First-principles data

According to r2SCAN meta-GGA, a film, in (001) orientation, of InSe (indium monoselenide) (approx. thickness 9 Å, Al instead of the outermost In) has a work function φ of 4.45 eV. At the HSE06 hybrid DFT level, the Au3Cu2 (001) surface (Immm, No. 71) (film 22.5 angstroms in thickness) shows a work function φ of 4.96 eV. According to GGA-PBEsol, the (001) surface of PtPS (P213) (8.7 Å film) has a work function φ of 5.30 eV. According to GGA-PBEsol, the Ti4TaCo5 (110) surface (P4/mmm, No. 123) (film 8.2 angstroms in thickness) has a work function φ of 4.23 eV.